DFT results

1. ordered MoTe₁.₅Se₀.₅ [P3m1]: r²SCAN+rVV10 ρ_calc 7.44 g/cc, E_compound − E_competing phases 21 meV per atom, cohesive energy 4.10 eV per atom
2. CdZnS2 [Pmn21]: r²SCAN+rVV10 ρ_calc 4.57 g/cc, E_compound − E_competing phases 14 meV per atom, cohesive energy 3.16 eV per atom
3. δ1-molybdenum mononitride: r2SCAN meta-GGA ρ_calc 9.06 g/cc, E_compound − E_competing phases 140 meV per atom, cohesive energy 5.62 eV per atom, total density of states (TDOS) at EF 0.53 per eV per atom; vs experimental value: MoN (phase not stated): density = 9180 kg/m³
4. LaAuO2 [R-3m]: r2SCAN meta-GGA ρ_calc 7.88 g/cc, E_compound − E_competing phases 62 meV per atom, cohesive energy 5.63 eV per atom
5. NaBa3O [Amm2]: r2SCAN meta-GGA ρ_calc 3.17 g/cc, E_compound − E_competing phases 55 meV per atom, cohesive energy 3.09 eV per atom, total density of states (TDOS) at EF 0.67 per eV per atom
6. Sc₆Fe₂Cd [Immm]: r2SCAN meta-GGA ρ_calc 4.36 g/cc, E_compound − E_competing phases 52 meV per atom, cohesive energy 3.92 eV per atom, total density of states (TDOS) at EF 1.02 per eV per atom
7. V₂Si₂O₇ [P1̄]: r2SCAN meta-GGA ρ_calc 3.79 g/cc, E_compound − E_competing phases 57 meV per atom, cohesive energy 6.30 eV per atom
8. SrCaYRuO₆ [P2₁]: r2SCAN meta-GGA ρ_calc 5.20 g/cc, E_compound − E_competing phases 17 meV per atom, cohesive energy 5.86 eV per atom